Calculated properties

Q: What does PBE0-D3(BJ)/SMD//B3LYP-D4 give for the aqueous reaction H6F2O4Si4 (SMILES F[Si]1(F)O[SiH2]O[SiH2]O[SiH2]O1) + H3PO4 → SiF2(OP(O)(OH)2)(OSiH2OSiH2OSiH2OH) (undissociated molecules at 1 mol/L in pure water, no explicit solvent) (remark: checked against only a few measurements)?
A: The ΔrG(25 °C) is 32.3 kJ mol⁻¹.

Task: estimate the ωB97M-V/C-PCM//B3LYP-D4 result for the reaction H₂O + Si(OH)₂(CH₂OH)(OSiH₃) → Si(OH)₃(CH₂OH) + SiH₃(OH) in aqueous solution (undissociated molecules at 1 mol/L in pure water, no explicit solvent) (remark: checked against only a few measurements).
Answer: ΔrG(25 °C) 6.9 kJ mol⁻¹

Task: estimate the ωB97M-V/SMD//B3LYP-D4 result for the aqueous reaction NH2OH + SiH(GeH3)3 → SiH(GeH3)2(ONH2) + GeH4 (undissociated molecules at 1 mol/L in pure water, no explicit solvent) (remark: checked against only a few measurements).
Answer: ΔrG(25 °C) -42.5 kJ mol⁻¹ and ΔE_rxn (electronic) -35.2 kJ mol⁻¹

Q: What does ωB97M-V/SMD//B3LYP-D4 give for the reaction S(O)₂(OH)(OOH) + SiH(SiH₃)(OSiH₃)₂ → H₂SO₄ + SiH(OSiH₃)₃ in aqueous solution (undissociated molecules at 1 mol/L in pure water, no explicit solvent) (remark: checked against only a few measurements)?
A: The ΔrG(25 °C) is -574.6 kJ mol⁻¹ and the ΔE_rxn (electronic) is -582.2 kJ mol⁻¹.

Q: What does r²SCAN-D4/SMD//B3LYP-D4 give for the reaction H₂O₂ + Ge(GeH₃)(OGeH₃)₃ → H₂O + Ge(OGeH₃)₄ in aqueous solution (undissociated molecules at 1 mol/L in pure water, no explicit solvent) (remark: checked against only a few measurements)?
A: The ΔrG(25 °C) is -362.6 kJ mol⁻¹.

Q: What does ωB97M-V/SMD//B3LYP-D4 give for the aqueous reaction SiH3(CH3) + H2O → SiH2(OH)(CH3) + H2 (undissociated molecules at 1 mol/L in pure water, no explicit solvent) (remark: checked against only a few measurements)?
A: The ΔrG(25 °C) is -65.9 kJ mol⁻¹ and the ΔE_rxn (electronic) is -52.8 kJ mol⁻¹.

Q: What does PBE0-D3(BJ)/SMD//B3LYP-D4 give for the reaction SiF(OH)₂(CH₃) + H₂O₂ → SiF(OH)₂(OCH₃) + H₂O in aqueous solution (undissociated molecules at 1 mol/L in pure water, no explicit solvent) (remark: checked against only a few measurements)?
A: The ΔrG(25 °C) is -314.7 kJ mol⁻¹.

Task: estimate the PBE0-D3(BJ)/SMD//B3LYP-D4 result for the reaction S(O)₂(OH)(OOH) + SiF(OH)₂(CH₂SiH₃) → H₂SO₄ + SiF(OH)₂(OCH₂SiH₃) in aqueous solution (undissociated molecules at 1 mol/L in pure water, no explicit solvent) (remark: checked against only a few measurements).
Answer: ΔrG(25 °C) -314.5 kJ mol⁻¹

Task: estimate the PBE0-D3(BJ)/SMD//B3LYP-D4 result for the reaction H₂O₂ + SiF₂(OH)(NHSiH₃) → SiH₃(NH₂) + SiF₂(OH)(OOH) in aqueous solution (undissociated molecules at 1 mol/L in pure water, no explicit solvent) (remark: checked against only a few measurements).
Answer: ΔrG(25 °C) 6.2 kJ mol⁻¹

Q: What does ωB97M-V/SMD//B3LYP-D4 give for the reaction CH₃C(O)OOH + SiF₃(SbH₂) → CH₃COOH + SiF₃(OSbH₂) in aqueous solution (undissociated molecules at 1 mol/L in pure water, no explicit solvent) (remark: checked against only a few measurements)?
A: The ΔrG(25 °C) is -436.1 kJ mol⁻¹ and the ΔE_rxn (electronic) is -442.7 kJ mol⁻¹.

Task: estimate the ωB97M-V/SMD//B3LYP-D4 result for the reaction HF + SiF₃(PH₂) → SiF₄ + PH₃ in aqueous solution (undissociated molecules at 1 mol/L in pure water, no explicit solvent) (remark: checked against only a few measurements; the continuum hydrates HF too weakly).
Answer: ΔrG(25 °C) -102.2 kJ mol⁻¹ and ΔE_rxn (electronic) -96.7 kJ mol⁻¹

Q: What does PBE0-D3(BJ)/SMD//B3LYP-D4 give for the reaction Br₂ + GeH₂(GeH₃)₂ → GeH₃Br + GeH₂Br(GeH₃) in aqueous solution (undissociated molecules at 1 mol/L in pure water, no explicit solvent) (remark: checked against only a few measurements)?
A: The ΔrG(25 °C) is -233.3 kJ mol⁻¹.

Q: What does ωB97M-V/SMD//B3LYP-D4 give for the aqueous reaction HF + GeH(OH)(SiH3)2 → H2O + GeHF(SiH3)2 (undissociated molecules at 1 mol/L in pure water, no explicit solvent) (remark: checked against only a few measurements; the continuum hydrates HF too weakly)?
A: The ΔrG(25 °C) is -32.4 kJ mol⁻¹ and the ΔE_rxn (electronic) is -40.1 kJ mol⁻¹.

Q: What does r²SCAN-D4/SMD//B3LYP-D4 give for the reaction CH₃C(O)OOH + SiH₂(NH₂)(SiH₃) → CH₃COOH + SiH₂(NH₂)(OSiH₃) in aqueous solution (undissociated molecules at 1 mol/L in pure water, no explicit solvent) (remark: checked against only a few measurements)?
A: The ΔrG(25 °C) is -515.2 kJ mol⁻¹.

Q: What does DLPNO-CCSD(T)/CBS//B3LYP-D4 plus ωB97M-V/SMD solvation give for the transformation of Al(NH₂)₂(NH₃)(NHAl(NH₂)₂(NH₃)) into AlF(NH₂)₂(NH₃) and Al(NH₂)₃(NH₃) by reaction with HF under aqueous conditions (undissociated molecules at 1 mol/L in pure water, no explicit solvent) (remark: checked against only a few measurements; the continuum hydrates HF too weakly)?
A: The ΔrG(25 °C) is -118.2 kJ mol⁻¹.

Q: What does r²SCAN-D4/SMD//B3LYP-D4 give for the aqueous reaction HF + H5FO9Si6 (SMILES F[Si]12O[SiH]3O[SiH]4O[SiH](O3)O[SiH](O[SiH](O4)O1)O2) → H6F2O9Si6 (SMILES O[SiH]1O[SiH]2O[SiH](O1)O[SiH]1O[SiH](O2)O[Si](F)(F)O1) (undissociated molecules at 1 mol/L in pure water, no explicit solvent) (remark: checked against only a few measurements; the continuum hydrates HF too weakly)?
A: The ΔrG(25 °C) is -17.9 kJ mol⁻¹.

Task: estimate the DLPNO-CCSD(T)/CBS//B3LYP-D4 plus ωB97M-V/SMD solvation result for the reaction CH₃C(O)OOH + SiF₂(OH)(CH₂SiH₃) → CH₃COOH + SiF₂(OH)(OCH₂SiH₃) in aqueous solution (undissociated molecules at 1 mol/L in pure water, no explicit solvent) (remark: checked against only a few measurements).
Answer: ΔrG(25 °C) -306.7 kJ mol⁻¹

Task: estimate the r²SCAN-D4/SMD//B3LYP-D4 result for the reaction H₂O₂ + HfF₃(NH₂) → NH₃ + HfF₃(OOH) in aqueous solution (undissociated molecules at 1 mol/L in pure water, no explicit solvent) (remark: checked against only a few measurements).
Answer: ΔrG(25 °C) -78.3 kJ mol⁻¹

Q: What does r²SCAN-D4/SMD//B3LYP-D4 give for the aqueous reaction Si(OH)3(N(CH3)(SiH3)) + H3PO4 → SiH3(NHCH3) + Si(OH)3(OP(O)(OH)2) (undissociated molecules at 1 mol/L in pure water, no explicit solvent) (remark: checked against only a few measurements)?
A: The ΔrG(25 °C) is -39.8 kJ mol⁻¹.

Q: What does ωB97M-V/SMD//B3LYP-D4 give for HF + Al(OH)₂(OAlCl₂(H₂O))(H₂O) = AlFCl₂(H₂O) + Al(OH)₃(H₂O) (aqueous, left to right) (undissociated molecules at 1 mol/L in pure water, no explicit solvent) (remark: checked against only a few measurements; the continuum hydrates HF too weakly)?
A: The ΔrG(25 °C) is -13.4 kJ mol⁻¹ and the ΔE_rxn (electronic) is 4.3 kJ mol⁻¹.

Q: What does ωB97M-V/SMD//B3LYP-D4 give for the aqueous reaction S(O)2(OH)(OOH) + SiH3(GeH3) → H2SO4 + GeH2(OH)(SiH3) (undissociated molecules at 1 mol/L in pure water, no explicit solvent) (remark: checked against only a few measurements)?
A: The ΔrG(25 °C) is -373.6 kJ mol⁻¹ and the ΔE_rxn (electronic) is -379.2 kJ mol⁻¹.

Q: What does DLPNO-CCSD(T)/CBS//B3LYP-D4 plus ωB97M-V/SMD solvation give for the aqueous reaction CH3C(O)OOH + H12OSi6 (SMILES O[SiH]1[SiH2][SiH2][SiH2][SiH2][SiH2]1) → CH3COOH + H12O2Si6 (SMILES O[SiH]1O[SiH2][SiH2][SiH2][SiH2][SiH2]1) (undissociated molecules at 1 mol/L in pure water, no explicit solvent) (remark: checked against only a few measurements)?
A: The ΔrG(25 °C) is -521.8 kJ mol⁻¹.

Task: estimate the r²SCAN-D4/SMD//B3LYP-D4 result for the reaction NH₂OH + GeH(OH)(SiH₃)₂ → GeH(OH)(ONH₂)(SiH₃) + SiH₄ in aqueous solution (undissociated molecules at 1 mol/L in pure water, no explicit solvent) (remark: checked against only a few measurements).
Answer: ΔrG(25 °C) -22.5 kJ mol⁻¹

Task: estimate the ωB97M-V/C-PCM//B3LYP-D4 result for the reaction H₂O + SiF(OH)₂(GeH₃) → SiF(OH)₃ + GeH₄ in aqueous solution (undissociated molecules at 1 mol/L in pure water, no explicit solvent) (remark: checked against only a few measurements).
Answer: ΔrG(25 °C) -115.2 kJ mol⁻¹

Q: What does PBE0-D3(BJ)/SMD//B3LYP-D4 give for the reaction S(O)₂(OH)(OOH) + GeH(OH)(GeH₃)₂ → H₂SO₄ + GeH(OH)(GeH₃)(OGeH₃) in aqueous solution (undissociated molecules at 1 mol/L in pure water, no explicit solvent) (remark: checked against only a few measurements)?
A: The ΔrG(25 °C) is -372.7 kJ mol⁻¹.

Q: What does r²SCAN-D4/SMD//B3LYP-D4 give for the reaction Br₂ + AlCl₂(SbH₂)(H₂O) → SbH₂Br + AlBrCl₂(H₂O) in aqueous solution (undissociated molecules at 1 mol/L in pure water, no explicit solvent) (remark: checked against only a few measurements)?
A: The ΔrG(25 °C) is -298.0 kJ mol⁻¹.

Q: What does ωB97M-V/C-PCM//B3LYP-D4 give for the aqueous reaction Br2 + AlCl2(PH2)(H2O) → PH2Br + AlBrCl2(H2O) (undissociated molecules at 1 mol/L in pure water, no explicit solvent) (remark: checked against only a few measurements)?
A: The ΔrG(25 °C) is -228.7 kJ mol⁻¹.

Task: estimate the r²SCAN-D4/SMD//B3LYP-D4 result for the reaction SiH₂(NH₂)₂ + H₂O₂ → SiH(OH)(NH₂)₂ + H₂O in aqueous solution (undissociated molecules at 1 mol/L in pure water, no explicit solvent) (remark: checked against only a few measurements).
Answer: ΔrG(25 °C) -444.1 kJ mol⁻¹

Q: What does DLPNO-CCSD(T)/CBS//B3LYP-D4 plus ωB97M-V/SMD solvation give for the aqueous reaction HF + Sc(OH)2(OScCl2(H2O))(H2O) → ScFCl2(H2O) + Sc(OH)3(H2O) (undissociated molecules at 1 mol/L in pure water, no explicit solvent) (remark: checked against only a few measurements; the continuum hydrates HF too weakly)?
A: The ΔrG(25 °C) is -15.2 kJ mol⁻¹.

Q: What does ωB97M-V/SMD//B3LYP-D4 give for the aqueous reaction HF + SiH2F(SiH3) → SiHF2(SiH3) + H2 (undissociated molecules at 1 mol/L in pure water, no explicit solvent) (remark: checked against only a few measurements; the continuum hydrates HF too weakly)?
A: The ΔrG(25 °C) is -108.3 kJ mol⁻¹ and the ΔE_rxn (electronic) is -105.1 kJ mol⁻¹.

Q: What does LC-ωPBE-D3(BJ)/SMD//B3LYP-D4 give for the reaction SiF₃(NHSiF₃) + H₂O → SiF₃(NH₂) + SiF₃(OH) in aqueous solution (undissociated molecules at 1 mol/L in pure water, no explicit solvent) (remark: checked against only a few measurements)?
A: The ΔrG(25 °C) is -50.1 kJ mol⁻¹.

Q: What does DLPNO-CCSD(T)/CBS//B3LYP-D4 plus ωB97M-V/SMD solvation give for the aqueous reaction H2O2 + H12OSi6 (SMILES O[SiH]1[SiH2][SiH2][SiH2][SiH2][SiH2]1) → H2O + H12O2Si6 (SMILES O[SiH]1O[SiH2][SiH2][SiH2][SiH2][SiH2]1) (undissociated molecules at 1 mol/L in pure water, no explicit solvent) (remark: checked against only a few measurements)?
A: The ΔrG(25 °C) is -521.2 kJ mol⁻¹.